LiIrS2 in P-3m1; LDA (VWN) (remark: doubtful); electron effective mass 0.41 electron masses
YGaO3 in R-3c; WC; electron effective mass 0.51 electron masses
CdThBr6 in C2/m; rVV10; electron effective mass 0.48 electron masses
SrCaMo2O8 in I-4; mTASK; electron effective mass 3.42 electron masses
Al3AsSb2 in P3m1; DFT (LDA); electron effective mass 0.10 electron masses
ZnAl2HfN4 in I-42m; DFT-r2SCAN; electron effective mass 0.49 electron masses
Nb3VO10 in Pm; DFT-PBEsol; electron effective mass 1.79 electron masses
Cu2CdSnSeS3 in Cm; r²SCAN+D3(BJ)+SOC (remark: doubtful: the gap is so narrow that the bands may be inverted); electron effective mass 0.07 electron masses
Zn2GeSiN4 in I-4; r²SCAN+D3(BJ)-ATM; electron effective mass 0.26 electron masses
NaBeAs in P4/nmm; DFT-PBEsol (remark: doubtful); electron effective mass 0.34 electron masses
MgCdI2 in P6_3/mmc; DFT (LDA); electron effective mass 0.39 electron masses
Sc7GaN8 in Cmmm; r²SCAN+rVV10 (remark: doubtful); electron effective mass 0.28 electron masses
KTlSSe in I212121; DFT-r2SCAN; electron effective mass 0.34 electron masses
Zn3In2Se6 in R3; PBEsol+D3; electron effective mass 0.09 electron masses
Be2PbZnTe4 in P3m1; DFT-r2SCAN; electron effective mass 0.59 electron masses
Ba3Sc4O9 in R-3; r²SCAN+rVV10; electron effective mass 2.00 electron masses
CuAl2S3Br in Cm; DFT-r2SCAN (remark: doubtful); electron effective mass 0.58 electron masses
NaLiAgAs in F-43m; TASK; electron effective mass 0.07 electron masses
Al2NP in P3m1; DFT-r2SCAN (remark: doubtful: the gap is so narrow that the bands may be inverted); electron effective mass 0.23 electron masses
In2Ga2STe2Se in Pm; HSE06+D3(BJ) (remark: doubtful); electron effective mass 0.30 electron masses
Cd5MgSe3Te3 in P3m1; r²SCAN+D4; electron effective mass 0.11 electron masses
Mg2Cd5Te7 in R3m; vdW-DF-cx; electron effective mass 0.09 electron masses
Al5P4As in I-4m2; DFT-r2SCAN (remark: doubtful); electron effective mass 0.34 electron masses
Na2PbCl4 in Cmmm; DFT (LDA); electron effective mass 0.65 electron masses
Rb2Li2ThO4 in C2/m; DFT-r2SCAN; electron effective mass 0.49 electron masses
SrCdS2O8 in R-3; DFT-PBEsol; electron effective mass 0.57 electron masses
LiZnNO4 in I-4; r²SCAN+rVV10; electron effective mass 0.56 electron masses
MgHg3ZnTe5 in R3m; r²SCAN+D3(BJ)-ATM (remark: doubtful: the gap is so narrow that the bands may be inverted); electron effective mass 0.03 electron masses
Li4HF3 in Pm-3m; DFT-HSE06; electron effective mass 1.20 electron masses
Zr2Pd2AlSb in I-42d; DFT-PBEsol (remark: doubtful); electron effective mass 0.58 electron masses
Sr4PBiO in I4mm; LAK; electron effective mass 0.27 electron masses
RhAsTe in Pca2_1; DFT-PBEsol (remark: doubtful: two programs disagree under PBEsol); electron effective mass 1.32 electron masses